At the r2SCAN+U level, cubic Cu₃TlO₂ (F4̄3m) shows a ρ of 6.50 g/cm³ and an energy relative to the most stable decomposition products of 118 meV/atom.
According to r2SCAN+U, monoclinic Dy₂MoO₆ (dysprosium oxymolybdate) (C2/c) (temperature: 300) has a largest principal value of the r2SCAN+U BTE lattice thermal conductivity tensor at 300 K of 3.49 W/mK, a r2SCAN+U BTE mean phonon thermal conductivity at 300 K neglecting phonon-isotope scattering of 2.87 W/mK, a four-phonon contribution to the total scattering rate of heat-carrying phonons at 300 K (BTE, r2SCAN+U) of 5.4 %, a phonon mean free path at 50% cumulative lattice thermal conductivity at 300 K (BTE, r2SCAN+U) of 27.0 nm, an a-axis lattice thermal conductivity κ_lat at 300 K (r2SCAN+U, phonon BTE) of 2.78 W/mK and a r2SCAN+U phonon thermal conductivity in the b direction at 300 K from the Boltzmann transport equation of 2.44 W/mK.
At the r2SCAN+U level, rhombohedral Cr₁₂Ni₈Tl₃RbCs₄O₄₈ (R3) shows a ρ of 4.62 g/cm³ and an energy relative to the most stable decomposition products of 1 meV/atom.
According to r2SCAN+D4, a NiAs-type titanium monoselenide(101̄0) slab has a WF of 4.08 eV.